Computed values

aqueous [Al(OH)3(H2O)2], trigonal bipyramidal, singlet; ωB97M-V/SMD//B3LYP-D4 with no outer waters; Wiberg bond order from Al to hydroxide 0.60; lowest Wiberg bond order from Al to water 0.29; highest Wiberg bond order from Al to water 0.30